Calculated properties

Formula; System; Method; Remark; Core-level C 1s binding-energy shift (relative to C bonded to 2 C and Si in gaseous SiPh(OMe)3) [eV]
amorphous SiO2 with 4.1 OH groups/nm²; "C atom (in a molecule with no bond to the surface; bonded to 2 C and Si) of intact adsorbed SiPh(OMe)3, coverage 0.69 per nm²"; HSE06 ΔSCF on r2SCAN+rVV10 geometries; "not checked against measurements; one small patch, and a learned potential made the glass; the surface is metastable, as it has a lower form"; -0.20